DFT results

crystal, symmetry, functional, optical dielectric constant, lowest zone-centre optical mode frequency [cm^-1], highest Γ-point phonon frequency including LO–TO splitting [cm^-1], average frequency of the IR-active modes [cm^-1]
KNa2(IO3)3, P3c1, r2SCAN, 3.24, 40, 818, 125